Simulation summary

[LDA] Cs2LiYI6 (space group Fm-3m, no. 225), neutral Cs vacancy (V(Cs)), 40-atom supercell, referenced to the pure elements (remark: doubtful: it includes the strain energy of another functional's geometry): defect formation energy = 4.35 eV
[r2SCAN] In5GaP2Sb4 (space group Cm, no. 8), neutral In vacancy (V(In)) (site 3 of 5), 24-atom supercell, referenced to the pure elements: defect formation energy = 2.88 eV
[GAM] ordered CdS0.2Te0.8 (space group I-4m2, no. 119), neutral Te vacancy (V(Te)) (site 2 of 2), 30-atom supercell, referenced to the pure elements (remark: doubtful: it includes the strain energy of another functional's geometry): defect formation energy = 1.58 eV
[HSE06] Ti2RhNiSb2 (space group R3m, no. 160), neutral Ni vacancy (V(Ni)), 24-atom supercell, referenced to the pure elements (remark: doubtful: it includes the strain energy of another functional's geometry): defect formation energy = 0.86 eV
[r2SCAN-L] La2BiSbTe2 (space group P-4m2, no. 115), neutral Bi-on-La antisite defect (Bi(La)), 24-atom supercell, referenced to the pure elements (remark: doubtful: it includes the strain energy of another functional's geometry): defect formation energy = 4.46 eV
[HSE06] ordered In0.75Ga0.25Te0.125Se0.875, neutral Te-on-Ga antisite defect (Te(Ga)) (next to 1 In, 1 Se and 2 Te) in a sheet, 32-atom supercell, referenced to the pure elements (remark: doubtful: it includes the strain energy of another functional's geometry): defect formation energy = 2.25 eV
[r2SCAN] CaCo3B2 (space group P6/mmm, no. 191), neutral Co vacancy (V(Co)), 36-atom supercell, referenced to the pure elements: defect formation energy = 2.16 eV
[PBEsol] HfTa2Nb5N8 (space group P1, no. 1), neutral N vacancy (V(N)) (site 7 of 8), 32-atom supercell, referenced to the pure elements (remark: doubtful: it relaxed to a cell whose proportions differ from the given one's by over 8%): defect formation energy = 3.15 eV
[PET-OMat-S (machine-learned potential)] Ti5Pt3 (space group Cmmm, no. 65), neutral Ti vacancy (V(Ti)) (site 1 of 3), 32-atom cell, Pt-rich growth conditions: defect formation energy = 0.88 eV
[r2SCAN] Pd2CuSn (space group P4/mmm, no. 123), neutral Cu vacancy (V(Cu)), 32-atom supercell, referenced to the pure elements: defect formation energy = 0.31 eV
[HSE06] Y6ZnSe5 (space group C2/m, no. 12), neutral Y vacancy (V(Y)) (site 1 of 2), 36-atom supercell, referenced to the pure elements (remark: doubtful: it includes the strain energy of another functional's geometry): defect formation energy = 2.00 eV
[r2SCAN] ordered Sc2AsSe0.5S0.5 (space group P2/m, no. 10), neutral Sc vacancy (V(Sc)) (next to 3 As, 2 S and 1 Se), 32-atom supercell, referenced to the pure elements: defect formation energy = 2.29 eV
[r2SCAN+rVV10] Mn2FeInN (space group P4/mmm, no. 123), neutral Fe vacancy (V(Fe)), 30-atom supercell, referenced to the pure elements (remark: doubtful: it includes the strain energy of another functional's geometry): defect formation energy = 0.32 eV
[HSE06] CrGe2F6 (space group P-1, no. 2), neutral Cr vacancy (V(Cr)), 36-atom supercell, referenced to the pure elements (remark: doubtful: it includes the strain energy of another functional's geometry): defect formation energy = 1.84 eV
[PET-MAD-S 1.6 (machine-learned potential)] YIrBi (space group P31m, no. 157), neutral Ir vacancy (V(Ir)) (next to 3 Bi and 6 Y), 27-atom supercell, referenced to the pure elements: defect formation energy = 0.74 eV
[AM05] ZrPd14In (space group P4/mmm, no. 123), neutral Pd vacancy (V(Pd)) (site 2 of 5), 32-atom supercell, referenced to the pure elements (remark: doubtful: it includes the strain energy of another functional's geometry): defect formation energy = 1.42 eV
[LDA] Ga2B3P5 (space group Imm2), neutral P vacancy (next to 3 B), 30-atom cell, from the pure elements (remark: doubtful: it includes the strain energy of another functional's geometry): defect formation energy = 2.97 eV
[r2SCAN] La5Ru2Au (space group Fmmm, no. 69), neutral Au-on-Ru antisite defect (Au(Ru)), 32-atom supercell, referenced to the pure elements: defect formation energy = -0.76 eV
[PBEsol] Ti6Ni7 (space group R-3m, no. 166), neutral Ni vacancy (V(Ni)) (6-fold site), 52-atom cell, Ti-rich growth conditions: defect formation energy = 1.67 eV
[OFR2] Sc3NiAl5 (space group P31m, no. 157), neutral Al vacancy (V(Al)) (9-fold site), 27-atom supercell, referenced to the pure elements (remark: doubtful: it includes the strain energy of another functional's geometry): defect formation energy = 1.72 eV
[PBEsol] ordered In0.5Ga0.5F3 (space group P-31c, no. 163), neutral interstitial O (O(i)), 48-atom supercell, referenced to the pure elements: defect formation energy = 2.57 eV
[PBEsol] Au4In3Sn3Sb2 (space group Cm, no. 8), neutral Sb-on-Au antisite defect (Sb(Au)) (next to 5 In and 3 Sb), 36-atom supercell, referenced to the pure elements: defect formation energy = 1.32 eV
[MACE-MPA-0 (machine-learned potential)] Mg2CoAl3 (space group P63/mmc, no. 194), neutral Mg vacancy (V(Mg)), 36-atom supercell, referenced to the pure elements: defect formation energy = 1.38 eV
[SevenNet-0 (machine-learned potential)] Hf2CSb (space group P63/mmc, no. 194), neutral Hf vacancy (V(Hf)), 32-atom supercell, referenced to the pure elements: defect formation energy = 3.48 eV
[HSE06] calcium indate (CaIn2O4) (space group Cmcm, no. 63), neutral O vacancy (V(O)) (next to 2 Ca and 3 In), 28-atom supercell, referenced to the pure elements (remark: doubtful: it includes the strain energy of another functional's geometry): defect formation energy = 4.60 eV
[r2SCAN] YSc2GaN4 (space group Pm, no. 6), neutral Y-on-Ga antisite defect (Y(Ga)), 32-atom supercell, referenced to the pure elements: defect formation energy = -2.80 eV
[MS1] BaPt4Al6 (space group P-6m2, no. 187), neutral Al-on-Pt antisite defect (Al(Pt)) (9-fold site), 33-atom supercell, referenced to the pure elements (remark: doubtful: it includes the strain energy of another functional's geometry): defect formation energy = 3.24 eV
[PET-OMat-S (machine-learned potential)] Zr6IrSb2 (space group P31m, no. 157), neutral Zr-on-Sb antisite defect (Zr(Sb)), 27-atom supercell, referenced to the pure elements: defect formation energy = 2.59 eV
[LDA] C3Se2Cl4 (space group P21/m, no. 11), neutral Cl-on-Se antisite defect (Cl(Se)), 36-atom supercell, referenced to the pure elements (remark: doubtful: it includes the strain energy of another functional's geometry): defect formation energy = 0.17 eV
[r2SCAN] Sc2Zn3Si (space group Fmmm, no. 69), neutral Zn vacancy (V(Zn)) (site 1 of 2), 36-atom supercell, referenced to the pure elements: defect formation energy = 1.38 eV
[HSE06+D3(BJ)] Li2TeCl6 (space group P-31m, no. 162), neutral Li vacancy (V(Li)), 27-atom supercell, referenced to the pure elements (remark: doubtful: it includes the strain energy of another functional's geometry): defect formation energy = 4.69 eV
[PBEsol] Y2IrRh (space group P4/mmm, no. 123), neutral Ir-on-Rh antisite defect (Ir(Rh)), 32-atom supercell, referenced to the pure elements: defect formation energy = 0.11 eV